Simulation summary

| Formula | Case | Method | Remark | (+1/0) charge transition level above the Si VBM [eV] |
|---|---|---|---|---|
| Si vacancy-3H complex in the near-interface region of SiO$_{2}$ on Si(001) (model no. 2) | 2.7 Å on the silicon side of interface no. 1 | HISS | one site in one model; includes a wider rearrangement of the stack; the same calculation in HSE06 missed its lab check | 0.43 |